First-principles data

With r²SCAN+rVV10, we obtain for a 6-layer stack of MoS2 in AbA CaC AbA BcB AbA BcB stacking (sites lettered from the bottom, anions in capitals) (remark: not checked against measurements) a valence band maximum at the Γ point with respect to the top-surface vacuum level of -5.540 eV, a projected weight of the highest-energy valence band state on layer 1 from the bottom of 1 %, a projected weight of the highest-energy valence band state on layer 2 from the bottom of 7 %, a projected weight of the highest-energy valence band state on layer 3 from the bottom of 25 %, a projected weight of the highest-energy valence band state on layer 4 from the bottom of 39 % and a projected weight of the highest-energy valence band state on layer 5 from the bottom of 23 %.